Computed values

cubic TaNb₆In (Pm3̄, No. 200) was studied in r²SCAN, where its ρ(300 K) equals 63 μΩ·cm. Within r²SCAN, tetragonal LaCuZnGa₂ (I4̄m2, No. 119) is found to have a ρ(300 K) of 16 μΩ·cm. Within PBEsol, hexagonal Sc₂Y (P6/mmm, No. 191) (remark: doubtful) is found to have a ρ(300 K) of 76 μΩ·cm. Within r²SCAN, rhombohedral LaNiZnSi (R3m, No. 160) is found to have a ρ(300 K) of 43 μΩ·cm. Within PBEsol, ScZr4 (I4/m) is found to have a ρ(300 K) of 61 μΩ·cm. Within PBEsol, Ti6CN5 (P-31m) is found to have a ρ(300 K) of 23 μΩ·cm. Within PBEsol, WMoRu4Ir2 (Amm2) is found to have a ρ(300 K) of 14 μΩ·cm. Within r²SCAN, hexagonal Ti₆CSb₂ (P6̄2m, No. 189) (remark: doubtful) is found to have a ρ(300 K) of 196 μΩ·cm. Within r²SCAN, orthorhombic RuNiAl₂ (Cmmm, No. 65) is found to have a ρ(300 K) of 7 μΩ·cm. Within PBEsol, Ti3C2Si (P63/mmc) is found to have a ρ(300 K) of 16 μΩ·cm. Measurements on it find a resistivity of 22.2 μΩ cm (ceramic). Within r²SCAN, trigonal Ca₃Au₂ (P3̄m1, No. 164) is found to have a ρ(300 K) of 30 μΩ·cm. tetragonal Ti₃WIn₂ (P4/mmm, No. 123) was studied in PBEsol, where its ρ(300 K) equals 70 μΩ·cm. BaInGe (C2/m) was studied in PBEsol (remark: doubtful), where its ρ(300 K) equals 44 μΩ·cm. Within r²SCAN, ZrNiP (P63/mmc) is found to have a ρ(300 K) of 32 μΩ·cm. orthorhombic LaAuZn₂Si (Imm2, No. 44) (at the lattice parameters of LaAuZn₂Ge) was studied in r²SCAN, where its ρ(300 K) equals 22 μΩ·cm. Within r²SCAN, rhombohedral Ti₆ZrMoC₄ (R3m, No. 160) is found to have a ρ(300 K) of 118 μΩ·cm. Within PBEsol, tetragonal La₂PTe (P4/mmm, No. 123) is found to have a ρ(300 K) of 22 μΩ·cm. trigonal Mg₂Pd₃Sn (P3̄m1, No. 164) was studied in PBEsol, where its ρ(300 K) equals 9 μΩ·cm. NbO-type WN was studied in PBEsol, where its ρ(300 K) equals 16 μΩ·cm. Within PBEsol, tetragonal HfTiZrPd (P4mm, No. 99) is found to have a ρ(300 K) of 37 μΩ·cm. Within PBEsol, cubic TiMo₂ (Fd3̄m, No. 227) is found to have a ρ(300 K) of 14 μΩ·cm. Within PBEsol, tetragonal CdTiTa (P4/nmm, No. 129) is found to have a ρ(300 K) of 31 μΩ·cm. Ag3Cu (P63/mmc) was studied in r²SCAN, where its ρ(300 K) equals 3 μΩ·cm. Within PBEsol, hexagonal V₅MoN₆ (P6̄2m, No. 189) is found to have a ρ(300 K) of 9 μΩ·cm. hexagonal SrZnSi (P6₃/mmc, No. 194) was studied in PBEsol (remark: doubtful), where its ρ(300 K) equals 57 μΩ·cm. Within r²SCAN, tetragonal Y₄Sc (I4/m, No. 87) (at the lattice parameters of La₄Sc) is found to have a ρ(300 K) of 95 μΩ·cm. tetragonal LaScCuSi₂ (I4̄m2, No. 119) was studied in PBEsol, where its ρ(300 K) equals 50 μΩ·cm. orthorhombic NbVAl (Imma, No. 74) was studied in r²SCAN, where its ρ(300 K) equals 54 μΩ·cm. Within r²SCAN, BaZn2Ge2 (I4/mmm) is found to have a ρ(300 K) of 40 μΩ·cm. monoclinic Y₂CoAl₃ (Cm, No. 8) was studied in r²SCAN, where its ρ(300 K) equals 88 μΩ·cm. Within PBEsol, W2NbRu2Cu (P4mm) is found to have a ρ(300 K) of 32 μΩ·cm. Within PBEsol, orthorhombic Zr₂HfN (Immm, No. 71) is found to have a ρ(300 K) of 29 μΩ·cm.